Computed values

According to r2SCAN, cubic Si₃As₄ in #215 has a density of 4.22 g/cm³, an energy above competing phases of 68 meV/atom and a cohesive energy of 3.69 eV/atom. According to r2SCAN, Y2TiN3 in Immm has a density of 5.81 g/cm³, an energy above competing phases of 156 meV/atom, a cohesive energy of 6.35 eV/atom and a states at Fermi level of 0.26 per eV per atom.